DFT results

amorphous Al2O3/bixbyite In2O3(001) heterostructure containing a near-interface N_O center with extra H, 2.5 Å past interface 1 into the bixbyite In2O3 / HISS (remark: one site in one model; the passivant doesn't stay bonded at the defect; its depth differs with its charge; the same calculation in HSE06 missed its lab check) / (+4/+1) charge-transition level measured from the valence-band top of bixbyite In2O3: 1.59 eV / (+1/0) charge-transition level measured from the valence-band top of bixbyite In2O3: 1.96 eV